Simulation summary

K2CaZrSe4 (P2/m) was studied in r2SCAN+rVV10, where its potassium 3p occupation number per atom equals 6.0, its occupied K 3p band center relative to the valence band maximum equals -13.54 eV, its zirconium 4d occupation number per atom equals 2.5, its selenium 4p occupation number per atom equals 5.0 and its occupied Se 4p band center relative to the valence band maximum equals -1.89 eV. Rb3Sr2NpSe6 (C2/m) was studied in r2SCAN+rVV10, where its Pugh's ductility index (B/G) equals 1.75, its compressional wave velocity equals 3.43 km s⁻¹, its shear wave velocity equals 1.95 km s⁻¹, its average acoustic velocity equals 2.17 km s⁻¹, its ΘD equals 202 K and its lower limit of lattice thermal conductivity equals 0.40 W m⁻¹ K⁻¹.